First-principles data

- HgSb<sub>2</sub> (110) surface [I4<sub>1</sub>/amd], film 10.3 angstroms in thickness: HSE12s calculated E<sub>g</sub> 0.00 eV
- Ba<sub>3</sub>SrLa<sub>2</sub>O<sub>6</sub> [C2]: r2SCAN meta-GGA calculated E<sub>g</sub> 0.00 eV
- Ga<sub>2</sub>SSe<sub>2</sub> [Cm]: HSE06 hybrid DFT calculated E<sub>g</sub> 2.42 eV
- Ti<sub>2</sub>Ni [I4/mmm]: MS1 calculated E<sub>g</sub> 0.00 eV
- Ru<sub>3</sub>Co<sub>4</sub>Cu [Cm]: HSE06 hybrid DFT calculated E<sub>g</sub> 0.00 eV
- Mg2Sc6N [Fm-3m], (111) surface, 10.4 Å film: HSE06 hybrid DFT calculated E<sub>g</sub> 0.00 eV
- Y<sub>5</sub>Ir<sub>4</sub>Ni (110) surface [P4/mmm], film 4.7 angstroms in thickness: GAM calculated E<sub>g</sub> 0.00 eV
- LaPdIn<sub>4</sub> (110) surface [Cmcm], film 13.2 angstroms in thickness: HSE06 hybrid DFT calculated E<sub>g</sub> 0.00 eV